Simulation summary

We ran DFT-PBEsol on SnO2 (tin(IV) oxide) (Pbca) and found that its a-axis lattice constant is 5.498 Å, its lattice constant b is 9.656 Å and its c is 5.755 Å.

We ran DFT-PBE on substitutional K on the Yb site in YbMg2SbBi (P3m1) (doped with 25% potassium) and found that its a-axis lattice constant is 4.732 Å, its c is 7.788 Å, its average distance from the dopant site to its 6 nearest neighbors is 3.402 Å and its relative change in volume per atom is 2.938 %.

We ran DFT-PBEsol on ordered Hf0.5Zr0.5SiO4 (I-4m2) and found that its a-axis lattice constant is 6.601 Å and its c is 5.974 Å.

We ran DFT-r2SCAN on ordered In0.5Ga0.5P0.75As0.25 (R3m) and found that its a-axis lattice constant is 4.046 Å and its c is 39.94 Å.

We ran DFT-PBE on substitutional Nb on the vanadium site in VMoC (vanadium molybdenum carbide) (Cm) (doped with 12.5% niobium and biaxially strained by +1% in the (11-20) plane) and found that its a-axis lattice constant is 5.217 Å, its lattice constant b is 2.990 Å, its c is 4.622 Å, its average distance from the dopant site to its 3 nearest neighbors is 2.133 Å and its relative change in volume per atom is 0.841 %.

We ran rev-vdW-DF2 on FeTe (Cmme) (under -2.4% of biaxial strain in the (001) plane) and found that its a-axis lattice constant is 5.061 Å, its lattice constant b is 5.235 Å and its c is 6.411 Å.

When substitutional N on the C site (site 1 of 4) in ordered Ge0.5Si2Sn0.5C2 (P3m1) (substituted fraction x = 1/12) is calculated with DFT-PBE, the a-axis lattice constant is 3.303 Å, the c is 14.12 Å, the average distance from the dopant site to its 4 nearest neighbors is 2.003 Å and the relative change in volume per atom is -0.186 %.

When GaB5N5As (P1) is calculated with r2SCAN+D3(BJ), the a-axis lattice constant is 2.510 Å, the lattice constant b is 6.671 Å, the c is 9.053 Å, the ρ is 3.027 g/cm3, the ⟨dNN⟩ is 1.531 Å and the average nearest-neighbor distance for gallium atoms is 1.904 Å.